DFT results

Within WC, Ag₂PS₄ [I4̄2m] is found to have an average volume per atom of 23 A^3/atom.
NbAl₃ (niobium trialuminide) [Pm3̄m] was studied in HISS+SOC, where its average volume per atom equals 16 A^3/atom.
Mg₃Sc [P6₃/mmc] was studied in DFT (LDA), where its average volume per atom equals 21 A^3/atom.
orthorhombic magnesium germanium nitride was studied in vdW-DF-cx, where its average volume per atom equals 12 A^3/atom.
Within DFT-PBEsol, In₃B₂NP₄ [R3m] is found to have an average volume per atom of 17 A^3/atom.
NiRuSr [Imma] was studied in DFT-PBEsol, where its average volume per atom equals 17 A^3/atom.
Na₂Ca₂SbBi [P4mm] was studied in PBEsol+D3(BJ), where its average volume per atom equals 32 A^3/atom.
Within DFT (LDA), Al₃Ga₂InSb₆ [P3m1] is found to have an average volume per atom of 29 A^3/atom.
Pt3Zn5 [Cmmm] was studied in MACE-MPA-0 (machine-learned potential), where its average volume per atom equals 15 A^3/atom.
Li₄K₂PSb [Pmm2] was studied in DFT-HSE06, where its average volume per atom equals 25 A^3/atom.
Zn₆S₂SeTe₃ [P3m1] was studied in Stillinger-Weber (force field), where its average volume per atom equals 25 A^3/atom.
Within BEEF-vdW, Heusler NbCo2Al [Fm-3m] (+1.6% biaxial strain in the (001) plane) is found to have an average volume per atom of 14 A^3/atom.
Ta₄Sr₂PbBa₅O₁₈ [P6̄] was studied in SevenNet-0 (machine-learned potential), where its average volume per atom equals 17 A^3/atom.
SnCu₄Te₄ [I4̄2m] was studied in DFT-r2SCAN, where its average volume per atom equals 25 A^3/atom.
Y2ScN3 [Immm] was studied in AM05, where its average volume per atom equals 13 A^3/atom.
ZnPd₃ [Pm3̄m] (under biaxial strain of -1.5% in the (001) plane) was studied in DFT (LDA), where its average volume per atom equals 14 A^3/atom.